Relaxed structures from a DFT study of N on C's site at the C core of the 90° Shockley partial in SiC (F-43m)

They can include metastable forms and reference structures, such as a clean host or a free molecule. Learned potentials proposed many of the starting structures, and made any amorphous part.

The defect in the dipole's cell (C287NSi288, net moment 1 μB), relaxed in r2SCAN:
576
Lattice="15.0888 -15.1411 0.0158 16.9147 15.1411 -0.0209 0 0 12.3218" pbc="T T T"
C 15.711 -12.927 0.017
Si 17.46 -12.286 0.015
C 12.055 -10.416 0.015
Si 13.837 -9.779 0.013
C 8.442 -7.888 0.019
C 13.821 -7.883 0.007
Si 22.678 -4.796 0.007
Si 6.6 -4.697 0.012
C 22.706 -2.929 0.002
C 27.837 -2.903 0.014
C 6.525 -2.805 0.007
Si 2.877 -2.197 0.015
C 2.621 -0.309 0.037
Si 0.818 0.322 0.012
Si 6.053 0.361 0.018
C 27.268 2.164 0.013
Si 23.542 2.745 0.044
Si 29.048 2.829 0.004
C 18.152 4.733 -0.007
C 23.55 4.671 0.022
C 12.865 4.771 -0.002
Si 25.352 5.322 0.008
Si 14.628 5.382 -0.004
Si 19.949 5.351 -0.002
C 14.634 7.26 0
C 19.966 7.25 -0.001
Si 11.099 7.867 0.011
Si 16.399 7.89 -0.003
Si 21.756 7.883 0.005
C 11.073 9.736 0.035
C 16.362 9.777 -0.003
C 21.731 9.786 -0.003
Si 12.823 10.369 0.004
Si 18.128 10.409 -0.005
C 18.032 12.298 -0.009
Si 14.468 12.916 -0.009
Si 24.435 -2.294 0.108
Si 10.912 0.504 0.134
N 24.556 -0.538 0.268
Si 8.813 0.508 1.164
C 9.408 -2.733 1.448
C 20.033 -10.365 1.528
Si 16.507 -9.771 1.548
C 11.128 -7.889 1.549
C 16.489 -7.885 1.543
C 21.777 -7.877 1.53
Si 12.928 -7.254 1.548
Si 18.258 -7.252 1.539
Si 23.548 -7.282 1.541
C 12.962 -5.352 1.545
C 18.284 -5.372 1.537
C 23.542 -5.429 1.544
C 7.549 -5.301 1.548
Si 20.057 -4.758 1.536
Si 9.365 -4.662 1.508
Si 14.767 -4.729 1.542
C 20.13 -2.876 1.529
C 14.873 -2.836 1.542
Si 21.899 -2.283 1.539
Si 11.334 -2.15 1.523
Si 16.689 -2.204 1.531
C 26.981 -0.461 1.531
C 22.122 -0.393 1.483
C 16.929 -0.318 1.517
Si 18.755 0.308 1.487
Si 30.192 0.313 1.533
C 3.263 2.229 1.537
C 13.645 2.223 1.534
C 18.958 2.197 1.517
C 8.449 2.322 1.463
Si 20.793 2.798 1.52
Si 4.985 2.905 1.517
Si 15.422 2.852 1.532
Si 10.199 2.951 1.519
C 15.493 4.739 1.535
C 20.846 4.704 1.534
C 26.246 4.653 1.546
C 10.219 4.801 1.531
Si 6.698 5.406 1.503
Si 11.987 5.39 1.537
Si 17.273 5.369 1.534
C 22.668 7.244 1.547
C 11.985 7.255 1.546
C 17.289 7.26 1.537
Si 13.746 7.88 1.541
Si 19.07 7.89 1.537
C 13.712 9.756 1.545
C 19.041 9.786 1.537
Si 15.462 10.4 1.538
Si 20.821 10.429 1.536
C 15.372 12.286 1.532
Si 17.113 12.932 1.53
C 16.902 14.823 1.528
C 13.057 -12.933 1.56
Si 14.819 -12.295 1.558
C 14.74 -10.405 1.552
Si 11.133 -9.807 1.557
Si 7.544 -7.236 1.559
Si 25.284 -4.787 1.6
C 3.826 -2.815 1.559
Si 26.988 -2.294 1.576
Si 5.611 -2.145 1.57
C 5.34 -0.257 1.615
C 11.753 -0.298 1.584
Si 3.485 0.343 1.568
Si 13.496 0.331 1.552
C 24.397 2.054 1.616
Si 26.287 2.707 1.563
Si 22.655 5.318 1.561
C 25.244 -2.898 1.662
Si 23.892 0.195 1.735
C 9.09 -0.276 2.89
Si 8.599 -2.104 3.02
C 19.532 -0.337 3.049
Si 21.326 0.264 3.007
Si 7.579 2.95 3.012
C 7.58 4.805 3.038
C 15.719 -12.926 3.098
Si 17.468 -12.286 3.097
C 12.06 -10.413 3.096
C 17.397 -10.402 3.088
Si 13.84 -9.777 3.091
Si 19.151 -9.76 3.079
C 8.441 -7.89 3.097
C 13.824 -7.883 3.087
C 19.131 -7.887 3.078
Si 15.607 -7.254 3.083
Si 20.894 -7.273 3.073
Si 10.235 -7.233 3.085
C 15.642 -5.365 3.08
C 20.901 -5.416 3.075
C 10.254 -5.304 3.071
Si 22.666 -4.842 3.08
Si 12.077 -4.703 3.085
Si 17.426 -4.735 3.077
Si 6.652 -4.64 3.094
C 22.674 -3.019 3.071
C 27.859 -2.908 3.114
C 12.16 -2.804 3.092
C 17.526 -2.848 3.073
C 6.646 -2.671 3.093
Si 2.87 -2.199 3.093
Si 14.018 -2.189 3.084
Si 19.314 -2.225 3.068
C 2.632 -0.307 3.093
C 14.29 -0.305 3.104
C 29.382 -0.329 3.082
Si 0.833 0.323 3.083
Si 10.862 0.349 3.086
Si 16.097 0.325 3.076
Si 27.557 0.298 3.083
C 21.657 2.149 3.081
C 11.013 2.241 3.054
C 16.282 2.213 3.069
C 27.273 2.178 3.094
C 5.824 2.352 3.068
Si 18.084 2.841 3.062
Si 29.053 2.834 3.078
Si 12.787 2.86 3.069
C 12.844 4.742 3.075
C 18.157 4.735 3.07
C 23.551 4.657 3.114
Si 25.354 5.319 3.088
Si 9.342 5.406 3.066
Si 14.616 5.367 3.075
Si 19.955 5.356 3.074
C 14.627 7.249 3.079
C 9.337 7.261 3.073
C 19.976 7.262 3.076
Si 11.102 7.867 3.086
Si 16.395 7.885 3.077
Si 21.771 7.9 3.082
C 11.083 9.73 3.106
C 16.359 9.772 3.078
C 21.762 9.825 3.076
Si 12.831 10.365 3.094
Si 18.125 10.407 3.076
C 18.029 12.296 3.072
Si 14.482 12.918 3.077
Si 24.353 -2.333 3.247
Si 6.016 0.501 3.217
Si 23.541 2.721 3.163
C 23.868 -0.515 3.675
Si 8.107 0.512 4.249
C 22.315 -0.502 4.376
C 8.439 2.323 4.547
C 13.054 -12.932 4.644
Si 14.82 -12.295 4.64
C 14.74 -10.405 4.633
C 20.031 -10.363 4.628
Si 11.152 -9.778 4.635
Si 16.508 -9.771 4.628
C 11.14 -7.871 4.625
C 16.489 -7.885 4.624
C 21.777 -7.878 4.614
Si 18.258 -7.253 4.618
Si 23.546 -7.279 4.629
Si 7.543 -7.236 4.636
Si 12.935 -7.246 4.625
C 12.968 -5.35 4.62
C 18.285 -5.374 4.617
C 23.543 -5.425 4.633
C 7.548 -5.304 4.633
Si 20.058 -4.765 4.613
Si 9.362 -4.664 4.622
Si 14.771 -4.728 4.62
C 20.133 -2.891 4.607
C 3.809 -2.834 4.628
C 14.878 -2.839 4.618
C 9.4 -2.735 4.618
Si 21.907 -2.327 4.593
Si 26.97 -2.269 4.637
Si 11.291 -2.152 4.647
Si 16.69 -2.203 4.612
Si 5.576 -2.147 4.63
C 26.77 -0.377 4.584
C 16.928 -0.317 4.612
Si 13.431 0.343 4.641
Si 18.729 0.315 4.59
Si 30.209 0.316 4.621
C 3.256 2.229 4.627
C 13.633 2.226 4.613
C 18.945 2.205 4.605
Si 15.42 2.85 4.609
Si 20.774 2.818 4.605
Si 26.351 2.811 4.648
Si 4.98 2.91 4.621
Si 10.193 2.906 4.592
C 15.49 4.738 4.614
C 20.839 4.718 4.617
C 26.282 4.713 4.628
C 10.214 4.772 4.601
Si 22.65 5.329 4.637
Si 6.699 5.402 4.589
Si 11.981 5.38 4.616
Si 17.273 5.366 4.612
C 11.982 7.248 4.625
C 17.288 7.257 4.616
C 22.665 7.25 4.624
Si 13.746 7.871 4.622
Si 19.069 7.885 4.617
C 13.717 9.743 4.628
C 19.037 9.779 4.615
Si 15.465 10.396 4.621
Si 20.815 10.419 4.615
C 15.379 12.284 4.618
Si 17.12 12.931 4.616
C 16.925 14.824 4.613
Si 25.298 -4.815 4.67
C 25.28 -2.964 4.718
C 5.167 -0.284 4.684
C 11.571 -0.267 4.69
Si 3.423 0.334 4.653
C 24.567 2.135 4.723
Si 25.007 0.255 4.916
C 7.827 -0.284 5.959
Si 21.504 0.261 6.017
Si 19.33 -2.22 6.137
Si 8.319 -2.138 6.093
C 19.623 -0.337 6.083
Si 16.085 0.325 6.143
Si 27.574 0.265 6.12
C 16.274 2.214 6.15
C 21.688 2.158 6.119
C 5.875 2.256 6.145
C 11.07 2.35 6.148
Si 18.076 2.844 6.144
Si 7.588 2.935 6.099
C 7.579 4.791 6.123
Si 9.343 5.39 6.141
C 9.338 7.244 6.149
C 15.717 -12.925 6.183
Si 17.464 -12.284 6.178
C 12.056 -10.412 6.177
C 17.397 -10.396 6.17
Si 13.839 -9.776 6.174
Si 19.149 -9.742 6.161
C 8.442 -7.882 6.179
C 13.823 -7.881 6.168
C 19.136 -7.869 6.159
Si 15.607 -7.253 6.165
Si 20.905 -7.254 6.155
Si 10.24 -7.24 6.166
C 15.641 -5.362 6.161
C 20.924 -5.381 6.157
C 10.269 -5.328 6.151
Si 22.697 -4.786 6.17
Si 6.6 -4.697 6.172
Si 12.087 -4.714 6.16
Si 17.428 -4.733 6.156
C 22.75 -2.902 6.166
C 27.847 -2.914 6.176
C 6.525 -2.805 6.168
C 12.19 -2.822 6.157
C 17.532 -2.844 6.151
Si 2.879 -2.198 6.18
Si 14.027 -2.195 6.157
C 2.629 -0.309 6.206
C 14.287 -0.311 6.157
C 29.373 -0.337 6.154
Si 0.83 0.322 6.187
Si 6.053 0.361 6.179
C 27.274 2.161 6.181
Si 23.546 2.754 6.207
Si 29.05 2.833 6.169
Si 12.821 2.904 6.153
C 18.152 4.734 6.154
C 23.55 4.679 6.18
C 12.864 4.772 6.158
Si 25.352 5.331 6.167
Si 14.627 5.381 6.157
Si 19.949 5.353 6.157
C 14.634 7.258 6.163
C 19.966 7.251 6.159
Si 11.101 7.857 6.17
Si 16.399 7.888 6.159
Si 21.756 7.882 6.164
C 11.079 9.72 6.195
C 16.363 9.774 6.161
C 21.732 9.785 6.157
Si 12.827 10.358 6.165
Si 18.129 10.407 6.158
C 18.035 12.296 6.157
Si 14.475 12.909 6.157
Si 24.52 -2.322 6.31
Si 10.911 0.504 6.294
C 25.048 -0.502 6.739
Si 8.813 0.507 7.325
C 26.578 -0.492 7.5
C 9.408 -2.732 7.609
C 22.149 -0.382 7.611
Si 18.753 0.311 7.643
C 8.448 2.32 7.624
C 13.056 -12.934 7.723
Si 14.818 -12.295 7.721
C 14.739 -10.405 7.713
C 20.032 -10.367 7.689
Si 11.131 -9.803 7.717
Si 16.507 -9.771 7.709
C 11.128 -7.886 7.709
C 16.489 -7.884 7.704
C 21.774 -7.882 7.692
Si 12.928 -7.253 7.709
Si 18.259 -7.251 7.7
Si 23.544 -7.294 7.701
Si 7.544 -7.233 7.72
C 12.963 -5.351 7.706
C 18.287 -5.369 7.697
C 23.538 -5.447 7.707
C 7.549 -5.299 7.709
Si 20.061 -4.754 7.695
Si 9.365 -4.661 7.669
Si 14.767 -4.728 7.702
C 20.14 -2.87 7.684
C 3.828 -2.816 7.721
C 14.872 -2.835 7.702
Si 21.913 -2.273 7.69
Si 26.959 -2.327 7.719
Si 16.689 -2.203 7.69
Si 5.613 -2.146 7.732
Si 11.334 -2.15 7.684
C 11.753 -0.297 7.745
C 16.928 -0.317 7.676
Si 3.49 0.343 7.734
Si 13.495 0.332 7.713
Si 30.176 0.312 7.698
C 3.265 2.228 7.7
C 13.644 2.224 7.695
C 18.957 2.199 7.677
Si 26.268 2.726 7.717
Si 20.792 2.803 7.679
Si 4.985 2.904 7.678
Si 10.199 2.95 7.681
Si 15.422 2.853 7.693
C 15.493 4.74 7.696
C 20.845 4.707 7.694
C 26.243 4.665 7.703
C 10.218 4.799 7.693
Si 22.654 5.324 7.72
Si 6.697 5.402 7.664
Si 11.987 5.387 7.698
Si 17.273 5.369 7.695
C 22.667 7.248 7.707
C 11.985 7.251 7.71
C 17.289 7.259 7.699
Si 13.745 7.878 7.705
Si 19.071 7.889 7.699
C 13.71 9.755 7.711
C 19.042 9.785 7.699
Si 15.461 10.397 7.702
Si 20.822 10.427 7.698
C 15.37 12.282 7.698
Si 17.11 12.93 7.696
C 16.891 14.822 7.696
Si 25.287 -4.839 7.772
C 5.343 -0.258 7.778
C 24.379 2.105 7.798
C 25.258 -2.999 7.853
Si 23.899 0.231 7.98
C 9.091 -0.276 9.052
Si 21.328 0.263 9.148
C 17.395 -10.403 9.249
Si 19.149 -9.761 9.24
C 13.821 -7.887 9.247
C 19.129 -7.889 9.239
Si 15.605 -7.257 9.244
Si 20.892 -7.276 9.234
Si 10.235 -7.232 9.246
C 15.64 -5.366 9.24
C 20.896 -5.419 9.235
C 10.254 -5.303 9.232
Si 22.661 -4.85 9.237
Si 12.077 -4.703 9.246
Si 17.425 -4.736 9.236
C 22.663 -3.026 9.225
C 17.525 -2.848 9.23
Si 14.019 -2.189 9.245
Si 19.313 -2.225 9.221
Si 8.6 -2.104 9.182
C 19.534 -0.337 9.2
C 29.269 -0.335 9.197
Si 0.829 0.323 9.243
Si 10.862 0.349 9.248
Si 16.098 0.325 9.237
Si 27.387 0.264 9.16
C 11.013 2.24 9.216
C 16.282 2.213 9.23
C 21.652 2.152 9.24
C 27.24 2.162 9.236
C 5.824 2.351 9.23
Si 18.084 2.84 9.224
Si 29.032 2.819 9.232
Si 7.579 2.948 9.174
Si 12.787 2.859 9.231
C 12.844 4.741 9.238
C 18.158 4.734 9.232
C 7.58 4.802 9.199
Si 25.35 5.324 9.249
Si 9.342 5.402 9.228
Si 14.616 5.367 9.237
Si 19.956 5.355 9.236
C 14.626 7.249 9.242
C 9.336 7.255 9.235
C 19.977 7.261 9.238
Si 16.395 7.884 9.239
Si 21.771 7.901 9.244
C 16.359 9.771 9.24
C 21.763 9.825 9.238
Si 18.124 10.405 9.237
C 18.027 12.294 9.233
Si 14.458 12.918 9.23
C 15.718 -12.926 9.259
Si 17.467 -12.287 9.258
C 12.049 -10.423 9.255
Si 13.833 -9.783 9.252
C 8.441 -7.887 9.258
Si 6.652 -4.64 9.256
C 27.835 -2.893 9.274
C 12.16 -2.804 9.253
C 6.647 -2.672 9.255
Si 2.869 -2.2 9.255
C 2.629 -0.308 9.255
C 14.291 -0.305 9.265
Si 23.526 2.75 9.328
C 23.544 4.675 9.283
Si 11.103 7.855 9.256
C 11.083 9.709 9.283
Si 12.82 10.366 9.256
Si 24.341 -2.347 9.386
Si 6.017 0.501 9.379
C 23.825 -0.516 9.788
Si 8.108 0.512 10.412
C 22.288 -0.514 10.523
Si 21.888 -2.339 10.745
Si 18.733 0.313 10.749
Si 30.157 0.312 10.748
C 8.439 2.323 10.709
Si 6.698 5.401 10.75
C 13.04 -12.937 10.794
Si 14.811 -12.3 10.796
C 14.734 -10.41 10.793
C 20.029 -10.364 10.789
Si 11.147 -9.785 10.795
Si 16.503 -9.775 10.789
C 11.137 -7.876 10.786
C 16.485 -7.888 10.785
C 21.775 -7.881 10.775
Si 18.254 -7.257 10.779
Si 23.543 -7.281 10.789
Si 7.543 -7.237 10.799
Si 12.932 -7.25 10.786
C 12.967 -5.353 10.781
C 18.279 -5.378 10.777
C 23.534 -5.427 10.793
C 7.549 -5.305 10.795
Si 20.05 -4.771 10.772
Si 25.286 -4.811 10.833
Si 9.363 -4.665 10.784
Si 14.77 -4.73 10.78
C 20.119 -2.896 10.764
C 3.809 -2.834 10.788
C 14.879 -2.841 10.778
C 9.401 -2.735 10.779
Si 26.94 -2.261 10.808
Si 11.292 -2.152 10.809
Si 16.69 -2.205 10.772
Si 5.576 -2.147 10.792
C 26.695 -0.37 10.76
C 5.166 -0.284 10.845
C 16.931 -0.319 10.771
Si 3.423 0.334 10.812
Si 13.432 0.343 10.802
C 3.256 2.228 10.787
C 13.633 2.225 10.775
C 18.945 2.203 10.767
Si 15.42 2.849 10.77
Si 20.772 2.813 10.768
Si 26.334 2.799 10.804
Si 4.98 2.909 10.781
Si 10.194 2.905 10.754
C 15.491 4.737 10.775
C 20.838 4.715 10.78
C 26.275 4.704 10.786
C 10.214 4.772 10.764
Si 22.646 5.334 10.804
Si 11.981 5.378 10.781
Si 17.273 5.365 10.774
C 11.983 7.245 10.793
C 17.288 7.256 10.778
C 22.664 7.253 10.789
Si 13.745 7.874 10.784
Si 19.069 7.884 10.779
C 13.712 9.749 10.788
C 19.037 9.778 10.776
Si 15.46 10.399 10.779
Si 20.816 10.419 10.776
C 15.368 12.289 10.772
Si 17.11 12.932 10.77
C 16.894 14.825 10.755
C 25.249 -2.95 10.882
C 11.572 -0.267 10.851
C 24.548 2.122 10.886
Si 24.906 0.233 11.044
C 7.827 -0.284 12.121
C 19.621 -0.342 12.247
Si 21.501 0.246 12.186
C 17.395 -10.399 12.33
Si 19.147 -9.745 12.321
C 19.132 -7.873 12.32
Si 15.605 -7.255 12.326
Si 20.9 -7.259 12.315
Si 10.239 -7.243 12.327
C 15.639 -5.364 12.323
C 20.912 -5.391 12.317
C 10.269 -5.33 12.312
Si 12.087 -4.715 12.321
Si 17.425 -4.736 12.318
C 12.19 -2.823 12.318
C 17.528 -2.846 12.313
Si 14.028 -2.196 12.318
Si 19.325 -2.224 12.3
Si 8.319 -2.138 12.254
C 14.289 -0.312 12.318
C 29.37 -0.332 12.301
Si 16.088 0.324 12.304
Si 27.555 0.28 12.286
C 21.688 2.148 12.284
C 16.275 2.212 12.311
C 5.876 2.257 12.306
C 11.07 2.35 12.309
Si 18.077 2.841 12.306
Si 7.588 2.937 12.261
Si 12.822 2.904 12.315
C 7.579 4.793 12.284
Si 9.343 5.393 12.302
C 9.338 7.249 12.31
